* amorphous InGaZnO4 with a low mass density of 5.24 g cm⁻³, H atom (neighbours Ga at 1.58 Å (which has 3 O), Zn at 2.07 Å (3 O); nearest O at 2.84 and 2.85 Å) at an O vacancy holding one H (charge -1; as H on metal; the missing O was bonded to 2 Ga and 1 Zn; nearest metals Ga at 1.8 Å, Zn at 2.0 Å, Ga at 2.8 Å, Zn at 3.1 Å and Zn at 3.6 Å): LAK on r²SCAN geometries (remark: such values missed their lab check, which had only other elements; a learned potential made the glass; it may ionize in a larger cell; metals trap two of the electrons, and in HSE06 such forms are almost never as stable as charge +1) ²H quadrupole coupling constant C_Q 0.075 MHz, quadrupolar asymmetry 0.16